Simulation summary

HoNiGe2 [Cmcm] by GGA-PBEsol -> volume per atom 17.3 Å³ per atom
Ga₃B₂P₃Sb₂ [No. 160], (112̄0) surface plane, 7.5 Å slab by r²SCAN -> γ_surf 0.47 J/m^2